First-principles data

gaseous W(CO)(N2), name: carbonyl(dinitrogen)tungsten; r2SCAN-D4//ωB97X-D3(BJ) (remark: a ground state's spin is unsure); relative electronic energy of the triplet (quintet = 0): 0.06 eV